Relaxed structures from a DFT study of interstitial He at the 30° Shockley partial in Ge (Fd-3m)

They can include metastable forms and reference structures, such as a clean host or a free molecule. Learned potentials proposed many of the starting structures, and made any amorphous part.

The defect in the perfect supercell (Ge576He), relaxed in r2SCAN:
577
Lattice="20.8635 -19.6703 0 20.8635 19.6703 0 0 0 16.0607" pbc="T T T"
Ge 20.862 -17.211 0.002
Ge 23.18 -16.391 0.002
Ge 16.226 -13.932 0.002
Ge 23.179 -13.933 0.002
Ge 18.544 -13.112 0.002
Ge 25.497 -13.114 0.002
Ge 11.59 -10.654 0.002
Ge 18.544 -10.654 0.002
Ge 25.492 -10.655 0.005
Ge 13.908 -9.834 0.002
Ge 20.861 -9.834 0.002
Ge 27.807 -9.834 0.008
Ge 13.908 -7.376 0.002
Ge 20.862 -7.376 0.002
Ge 27.814 -7.375 0.003
Ge 9.272 -6.556 0.002
Ge 16.226 -6.556 0.002
Ge 23.18 -6.556 0.002
Ge 30.131 -6.553 0.002
Ge 9.272 -4.097 0.002
Ge 16.226 -4.098 0.002
Ge 23.181 -4.098 0.002
Ge 30.134 -4.095 0.003
Ge 37.091 -4.095 0.003
Ge 4.635 -3.278 0.002
Ge 11.59 -3.277 0.002
Ge 18.544 -3.278 0.002
Ge 25.499 -3.277 0.002
Ge 32.45 -3.268 0.008
Ge 4.635 -0.82 0.002
Ge 11.59 -0.819 0.002
Ge 18.545 -0.82 0.002
Ge 25.499 -0.819 0.002
Ge 32.452 -0.812 0.005
Ge 39.409 -0.818 0.002
Ge -0.001 0.001 0.002
Ge 6.953 0 0.002
Ge 13.908 0 0.002
Ge 20.863 0 0.002
Ge 27.817 0.002 0.002
Ge 34.772 0.003 0.002
Ge 6.953 2.458 0.002
Ge 13.908 2.459 0.001
Ge 20.863 2.459 0.002
Ge 27.817 2.46 0.002
Ge 34.772 2.461 0.002
Ge 9.271 3.277 0.002
Ge 16.227 3.277 0.003
Ge 23.181 3.279 0.002
Ge 30.135 3.281 0.002
Ge 37.09 3.28 0.002
Ge 9.27 5.735 0.003
Ge 16.228 5.735 0.003
Ge 23.181 5.738 0.002
Ge 30.135 5.739 0.002
Ge 11.588 6.555 0.005
Ge 18.546 6.557 0.003
Ge 25.499 6.558 0.002
Ge 32.453 6.558 0.002
Ge 11.586 9.01 0.009
Ge 18.548 9.015 0.002
Ge 25.5 9.016 0.002
Ge 13.931 9.819 0.042
Ge 20.865 9.836 0.003
Ge 27.817 9.837 0.002
Ge 13.912 12.3 0.009
Ge 20.863 12.295 0.001
Ge 27.817 12.295 0.002
Ge 16.228 13.117 0.005
Ge 23.181 13.114 0.002
Ge 23.181 15.573 0.002
Ge 18.546 16.394 0.002
Ge 19.703 -16.391 2.01
Ge 19.703 -13.932 2.01
Ge 26.657 -13.933 2.01
Ge 15.067 -13.112 2.01
Ge 22.02 -13.113 2.01
Ge 15.067 -10.654 2.009
Ge 22.018 -10.655 2.01
Ge 28.973 -10.655 2.011
Ge 10.431 -9.834 2.009
Ge 17.384 -9.834 2.009
Ge 24.335 -9.834 2.012
Ge 10.431 -7.375 2.009
Ge 17.385 -7.376 2.009
Ge 24.338 -7.376 2.01
Ge 31.295 -7.376 2.008
Ge 12.749 -6.556 2.009
Ge 19.703 -6.556 2.009
Ge 26.656 -6.556 2.011
Ge 33.614 -6.553 2.013
Ge 5.795 -4.097 2.009
Ge 12.749 -4.097 2.009
Ge 19.704 -4.098 2.009
Ge 26.658 -4.097 2.01
Ge 33.612 -4.095 2.011
Ge 8.113 -3.278 2.009
Ge 15.067 -3.278 2.009
Ge 22.021 -3.278 2.009
Ge 28.975 -3.275 2.011
Ge 35.931 -3.276 2.01
Ge 1.158 -0.819 2.009
Ge 8.113 -0.819 2.009
Ge 15.068 -0.82 2.009
Ge 22.022 -0.819 2.009
Ge 28.976 -0.817 2.01
Ge 35.931 -0.818 2.01
Ge 3.476 0.001 2.009
Ge 10.431 0 2.009
Ge 17.386 -0.001 2.01
Ge 24.34 0.001 2.009
Ge 31.292 0.006 2.012
Ge 38.249 0.002 2.01
Ge 3.476 2.459 2.009
Ge 10.431 2.459 2.009
Ge 17.387 2.457 2.01
Ge 24.34 2.459 2.009
Ge 31.293 2.463 2.011
Ge 38.248 2.46 2.01
Ge 5.794 3.279 2.009
Ge 12.75 3.277 2.01
Ge 19.704 3.278 2.01
Ge 26.658 3.28 2.009
Ge 33.612 3.281 2.01
Ge 12.749 5.735 2.011
Ge 19.705 5.737 2.01
Ge 26.658 5.738 2.009
Ge 33.612 5.739 2.01
Ge 15.071 6.548 2.014
Ge 8.111 6.557 2.01
Ge 22.023 6.557 2.01
Ge 28.976 6.559 2.009
Ge 15.085 9.004 2.036
Ge 22.024 9.016 2.01
Ge 28.977 9.017 2.009
Ge 10.428 9.834 2.012
Ge 17.396 9.836 2.014
Ge 24.341 9.836 2.01
Ge 17.388 12.295 2.011
Ge 24.341 12.295 2.009
Ge 19.706 13.114 2.01
Ge 26.658 13.115 2.009
Ge 19.704 15.573 2.009
Ge 22.022 16.393 2.01
Ge 20.862 -17.211 4.017
Ge 23.18 -16.391 4.017
Ge 16.226 -13.932 4.017
Ge 23.18 -13.933 4.017
Ge 18.543 -13.113 4.017
Ge 25.498 -13.113 4.017
Ge 11.59 -10.653 4.017
Ge 18.543 -10.654 4.017
Ge 25.497 -10.654 4.018
Ge 13.907 -9.834 4.017
Ge 20.86 -9.834 4.018
Ge 27.814 -9.834 4.018
Ge 13.908 -7.376 4.017
Ge 20.862 -7.376 4.017
Ge 27.817 -7.375 4.017
Ge 9.272 -6.556 4.017
Ge 16.226 -6.556 4.017
Ge 23.179 -6.556 4.018
Ge 30.136 -6.556 4.016
Ge 9.272 -4.097 4.017
Ge 16.226 -4.098 4.017
Ge 23.18 -4.097 4.017
Ge 30.135 -4.098 4.017
Ge 37.09 -4.097 4.017
Ge 4.636 -3.277 4.017
Ge 11.59 -3.278 4.017
Ge 18.545 -3.279 4.017
Ge 25.498 -3.277 4.017
Ge 32.452 -3.275 4.018
Ge 4.636 -0.819 4.017
Ge 11.59 -0.82 4.017
Ge 18.545 -0.821 4.017
Ge 25.499 -0.819 4.017
Ge 32.453 -0.817 4.018
Ge 39.408 -0.819 4.017
Ge -0.001 0.001 4.017
Ge 6.954 0.001 4.017
Ge 13.909 -0.001 4.017
Ge 20.863 0 4.017
Ge 27.816 0.002 4.018
Ge 34.771 0.002 4.017
Ge 6.954 2.459 4.017
Ge 13.909 2.457 4.018
Ge 20.864 2.458 4.017
Ge 27.817 2.46 4.017
Ge 34.771 2.46 4.017
Ge 9.272 3.279 4.017
Ge 16.228 3.274 4.019
Ge 23.181 3.279 4.017
Ge 30.134 3.282 4.018
Ge 37.089 3.28 4.017
Ge 9.272 5.737 4.017
Ge 16.23 5.731 4.02
Ge 23.182 5.737 4.017
Ge 30.135 5.74 4.017
Ge 11.59 6.557 4.018
Ge 18.547 6.556 4.018
Ge 25.5 6.558 4.017
Ge 32.453 6.559 4.017
Ge 11.589 9.015 4.019
Ge 18.552 9.015 4.02
Ge 25.501 9.016 4.017
Ge 13.908 9.836 4.024
Ge 20.868 9.836 4.019
Ge 27.818 9.837 4.017
Ge 13.909 12.295 4.019
Ge 20.865 12.295 4.018
Ge 27.818 12.295 4.017
Ge 16.227 13.114 4.018
Ge 23.182 13.115 4.017
Ge 23.181 15.573 4.017
Ge 18.544 16.393 4.017
Ge 19.703 -16.391 6.024
Ge 19.703 -13.933 6.024
Ge 26.658 -13.933 6.024
Ge 15.066 -13.112 6.024
Ge 22.02 -13.113 6.024
Ge 15.066 -10.654 6.024
Ge 22.02 -10.654 6.024
Ge 28.975 -10.654 6.025
Ge 10.431 -9.834 6.024
Ge 17.383 -9.834 6.025
Ge 24.337 -9.834 6.024
Ge 10.431 -7.375 6.025
Ge 17.384 -7.376 6.025
Ge 24.339 -7.376 6.024
Ge 31.294 -7.375 6.025
Ge 12.749 -6.556 6.024
Ge 19.702 -6.556 6.025
Ge 26.658 -6.556 6.025
Ge 33.612 -6.556 6.025
Ge 5.795 -4.097 6.024
Ge 12.749 -4.098 6.024
Ge 19.703 -4.098 6.025
Ge 26.658 -4.097 6.024
Ge 33.612 -4.097 6.025
Ge 8.113 -3.277 6.024
Ge 15.067 -3.278 6.025
Ge 22.021 -3.278 6.024
Ge 28.976 -3.277 6.025
Ge 35.93 -3.277 6.025
Ge 1.158 -0.819 6.024
Ge 8.113 -0.819 6.024
Ge 15.068 -0.821 6.025
Ge 22.022 -0.819 6.024
Ge 28.976 -0.819 6.025
Ge 35.93 -0.819 6.024
Ge 3.476 0.001 6.024
Ge 10.431 0.001 6.024
Ge 17.387 -0.003 6.025
Ge 24.34 0.001 6.024
Ge 31.293 0.003 6.025
Ge 38.248 0.001 6.024
Ge 3.476 2.459 6.024
Ge 10.431 2.459 6.024
Ge 17.388 2.454 6.025
Ge 24.34 2.459 6.024
Ge 31.294 2.461 6.025
Ge 38.248 2.459 6.024
Ge 5.794 3.279 6.024
Ge 12.749 3.278 6.025
Ge 19.705 3.278 6.025
Ge 26.658 3.28 6.025
Ge 33.612 3.28 6.024
Ge 12.75 5.736 6.025
Ge 19.706 5.736 6.025
Ge 26.658 5.739 6.025
Ge 33.612 5.739 6.024
Ge 8.112 6.558 6.025
Ge 15.068 6.555 6.025
Ge 22.024 6.557 6.025
Ge 28.976 6.56 6.025
Ge 15.069 9.015 6.025
Ge 22.027 9.015 6.025
Ge 28.977 9.017 6.025
Ge 10.43 9.836 6.025
Ge 17.388 9.836 6.025
Ge 24.343 9.837 6.025
Ge 17.387 12.295 6.025
Ge 24.342 12.295 6.025
Ge 19.705 13.114 6.025
Ge 26.659 13.115 6.025
Ge 19.704 15.573 6.024
Ge 22.022 16.393 6.024
Ge 20.862 -17.211 8.032
Ge 23.18 -16.391 8.032
Ge 16.226 -13.932 8.032
Ge 23.18 -13.933 8.032
Ge 18.543 -13.113 8.032
Ge 25.498 -13.113 8.032
Ge 11.59 -10.653 8.032
Ge 18.543 -10.654 8.032
Ge 25.497 -10.654 8.031
Ge 13.907 -9.834 8.032
Ge 20.86 -9.834 8.031
Ge 27.815 -9.834 8.031
Ge 13.908 -7.376 8.032
Ge 20.862 -7.376 8.032
Ge 27.817 -7.376 8.032
Ge 9.272 -6.556 8.032
Ge 16.226 -6.556 8.032
Ge 23.179 -6.556 8.031
Ge 30.136 -6.556 8.034
Ge 9.272 -4.097 8.032
Ge 16.226 -4.098 8.032
Ge 23.18 -4.097 8.032
Ge 30.135 -4.098 8.032
Ge 37.09 -4.097 8.032
Ge 4.636 -3.277 8.032
Ge 11.59 -3.278 8.032
Ge 18.545 -3.279 8.033
Ge 25.498 -3.277 8.032
Ge 32.452 -3.275 8.031
Ge 4.636 -0.819 8.032
Ge 11.59 -0.82 8.032
Ge 18.545 -0.821 8.033
Ge 25.499 -0.819 8.032
Ge 32.453 -0.817 8.031
Ge 39.408 -0.819 8.032
Ge -0.001 0.001 8.032
Ge 6.954 0.001 8.032
Ge 13.909 -0.001 8.032
Ge 20.863 0 8.032
Ge 27.816 0.002 8.032
Ge 34.771 0.002 8.032
Ge 6.954 2.459 8.032
Ge 13.909 2.457 8.032
Ge 20.864 2.459 8.032
Ge 27.817 2.46 8.032
Ge 34.771 2.46 8.032
Ge 9.272 3.279 8.032
Ge 16.228 3.274 8.031
Ge 23.181 3.279 8.032
Ge 30.134 3.282 8.031
Ge 37.089 3.28 8.032
Ge 9.272 5.737 8.032
Ge 16.23 5.731 8.029
Ge 23.182 5.737 8.032
Ge 30.135 5.74 8.032
Ge 11.59 6.557 8.032
Ge 18.546 6.556 8.032
Ge 25.5 6.558 8.032
Ge 32.453 6.559 8.032
Ge 11.589 9.015 8.032
Ge 18.551 9.015 8.029
Ge 25.501 9.016 8.033
Ge 13.908 9.836 8.027
Ge 20.868 9.836 8.031
Ge 27.818 9.837 8.033
Ge 13.909 12.295 8.032
Ge 20.865 12.295 8.032
Ge 27.818 12.295 8.033
Ge 16.227 13.114 8.032
Ge 23.182 13.115 8.032
Ge 23.181 15.573 8.032
Ge 18.544 16.393 8.032
Ge 19.703 -16.391 10.04
Ge 19.703 -13.933 10.039
Ge 26.657 -13.933 10.039
Ge 15.067 -13.112 10.04
Ge 22.02 -13.113 10.039
Ge 15.067 -10.654 10.04
Ge 22.018 -10.655 10.039
Ge 28.974 -10.655 10.038
Ge 10.431 -9.834 10.04
Ge 17.384 -9.834 10.04
Ge 24.335 -9.834 10.037
Ge 10.431 -7.375 10.04
Ge 17.385 -7.376 10.04
Ge 24.338 -7.376 10.039
Ge 31.295 -7.376 10.042
Ge 12.749 -6.556 10.04
Ge 19.703 -6.556 10.04
Ge 26.656 -6.556 10.039
Ge 33.614 -6.553 10.039
Ge 5.795 -4.097 10.04
Ge 12.749 -4.097 10.04
Ge 19.704 -4.098 10.04
Ge 26.658 -4.097 10.039
Ge 33.612 -4.095 10.038
Ge 8.113 -3.278 10.04
Ge 15.067 -3.278 10.04
Ge 22.021 -3.278 10.04
Ge 28.975 -3.276 10.039
Ge 35.931 -3.276 10.04
Ge 1.158 -0.819 10.04
Ge 8.113 -0.819 10.04
Ge 15.068 -0.82 10.04
Ge 22.022 -0.819 10.04
Ge 28.976 -0.817 10.039
Ge 35.931 -0.818 10.039
Ge 3.476 0.001 10.04
Ge 10.431 0 10.04
Ge 17.386 -0.001 10.04
Ge 24.34 0.001 10.04
Ge 31.292 0.005 10.037
Ge 38.249 0.002 10.04
Ge 3.476 2.459 10.039
Ge 10.431 2.459 10.04
Ge 17.387 2.457 10.04
Ge 24.34 2.459 10.04
Ge 31.294 2.463 10.039
Ge 38.248 2.46 10.039
Ge 5.794 3.279 10.04
Ge 12.75 3.277 10.039
Ge 19.704 3.278 10.04
Ge 26.658 3.28 10.04
Ge 33.612 3.281 10.039
Ge 12.749 5.735 10.039
Ge 19.705 5.737 10.04
Ge 26.658 5.738 10.04
Ge 33.612 5.739 10.04
Ge 15.07 6.548 10.036
Ge 8.111 6.557 10.04
Ge 22.023 6.557 10.04
Ge 28.976 6.559 10.04
Ge 15.085 9.004 10.014
Ge 22.024 9.016 10.04
Ge 28.977 9.017 10.04
Ge 10.428 9.834 10.038
Ge 17.396 9.836 10.036
Ge 24.341 9.836 10.04
Ge 17.388 12.295 10.039
Ge 24.341 12.295 10.04
Ge 19.706 13.114 10.039
Ge 26.658 13.115 10.04
Ge 19.704 15.573 10.04
Ge 22.022 16.393 10.04
Ge 20.862 -17.211 12.047
Ge 23.18 -16.391 12.047
Ge 16.226 -13.932 12.047
Ge 23.179 -13.933 12.047
Ge 18.544 -13.112 12.047
Ge 25.497 -13.114 12.047
Ge 11.59 -10.654 12.047
Ge 18.544 -10.654 12.047
Ge 25.492 -10.655 12.044
Ge 13.908 -9.834 12.047
Ge 20.861 -9.834 12.047
Ge 27.807 -9.834 12.042
Ge 13.908 -7.376 12.047
Ge 20.862 -7.376 12.047
Ge 27.814 -7.375 12.046
Ge 9.272 -6.556 12.047
Ge 16.226 -6.556 12.047
Ge 23.18 -6.556 12.047
Ge 30.131 -6.553 12.047
Ge 9.272 -4.097 12.047
Ge 16.226 -4.098 12.047
Ge 23.181 -4.098 12.047
Ge 30.134 -4.095 12.046
Ge 37.091 -4.095 12.047
Ge 4.635 -3.278 12.047
Ge 11.59 -3.277 12.047
Ge 18.544 -3.278 12.047
Ge 25.499 -3.277 12.047
Ge 32.45 -3.268 12.042
Ge 4.635 -0.82 12.047
Ge 11.59 -0.819 12.047
Ge 18.545 -0.82 12.047
Ge 25.499 -0.819 12.047
Ge 32.452 -0.812 12.045
Ge 39.409 -0.818 12.047
Ge -0.001 0.001 12.047
Ge 6.953 0 12.047
Ge 13.908 0 12.047
Ge 20.863 0 12.047
Ge 27.817 0.002 12.047
Ge 34.772 0.003 12.047
Ge 6.953 2.458 12.047
Ge 13.908 2.459 12.048
Ge 20.863 2.459 12.047
Ge 27.817 2.46 12.047
Ge 34.772 2.461 12.047
Ge 9.271 3.277 12.047
Ge 16.227 3.277 12.047
Ge 23.181 3.279 12.047
Ge 30.135 3.281 12.047
Ge 37.09 3.28 12.047
Ge 9.27 5.735 12.047
Ge 16.228 5.735 12.047
Ge 23.181 5.738 12.047
Ge 30.135 5.739 12.047
Ge 11.588 6.555 12.045
Ge 18.546 6.557 12.047
Ge 25.499 6.558 12.047
Ge 32.453 6.558 12.047
Ge 11.586 9.01 12.042
Ge 18.548 9.015 12.047
Ge 25.5 9.016 12.047
Ge 13.931 9.819 12.008
Ge 20.865 9.836 12.047
Ge 27.817 9.837 12.047
Ge 13.912 12.3 12.042
Ge 20.863 12.294 12.048
Ge 27.817 12.295 12.047
Ge 16.228 13.117 12.045
Ge 23.181 13.114 12.048
Ge 23.181 15.573 12.047
Ge 18.545 16.394 12.047
Ge 19.704 -16.39 14.055
Ge 19.703 -13.932 14.055
Ge 26.653 -13.938 14.055
Ge 15.067 -13.112 14.055
Ge 22.021 -13.112 14.055
Ge 15.067 -10.654 14.055
Ge 22.02 -10.654 14.055
Ge 28.943 -10.666 14.055
Ge 31.247 -9.851 14.056
Ge 10.431 -9.834 14.055
Ge 17.385 -9.834 14.055
Ge 24.337 -9.834 14.055
Ge 10.431 -7.375 14.055
Ge 17.385 -7.376 14.055
Ge 24.339 -7.376 14.055
Ge 31.286 -7.37 14.055
Ge 12.749 -6.556 14.055
Ge 19.703 -6.556 14.055
Ge 26.656 -6.556 14.055
Ge 33.612 -6.506 14.056
Ge 5.795 -4.097 14.055
Ge 12.749 -4.097 14.055
Ge 19.704 -4.098 14.055
Ge 26.658 -4.097 14.055
Ge 33.612 -4.062 14.055
Ge 8.113 -3.277 14.055
Ge 15.067 -3.278 14.055
Ge 22.022 -3.278 14.055
Ge 28.976 -3.276 14.055
Ge 35.937 -3.268 14.055
Ge 1.157 -0.82 14.055
Ge 8.113 -0.819 14.055
Ge 15.068 -0.82 14.055
Ge 22.022 -0.819 14.055
Ge 28.976 -0.818 14.055
Ge 35.934 -0.812 14.055
Ge 3.475 -0.001 14.055
Ge 10.431 0.001 14.055
Ge 17.386 0 14.055
Ge 24.34 0.001 14.055
Ge 31.293 0.003 14.055
Ge 38.251 0.005 14.055
Ge 3.474 2.457 14.055
Ge 10.431 2.459 14.055
Ge 17.386 2.458 14.055
Ge 24.34 2.459 14.055
Ge 31.294 2.461 14.055
Ge 38.25 2.462 14.055
Ge 5.792 3.275 14.055
Ge 12.749 3.281 14.055
Ge 19.704 3.279 14.055
Ge 26.658 3.28 14.055
Ge 33.612 3.28 14.055
Ge 12.749 5.739 14.055
Ge 19.704 5.737 14.055
Ge 26.658 5.738 14.055
Ge 33.612 5.739 14.055
Ge 8.106 6.548 14.055
Ge 15.071 6.555 14.055
Ge 22.022 6.558 14.055
Ge 28.976 6.559 14.055
Ge 15.075 9.01 14.056
Ge 22.023 9.016 14.055
Ge 28.977 9.017 14.055
Ge 17.389 9.834 14.055
Ge 24.341 9.836 14.055
He 12.748 10.655 14.056
Ge 17.384 12.294 14.055
Ge 24.34 12.295 14.055
Ge 19.702 13.113 14.055
Ge 26.658 13.115 14.055
Ge 19.703 15.572 14.055
Ge 22.021 16.392 14.055
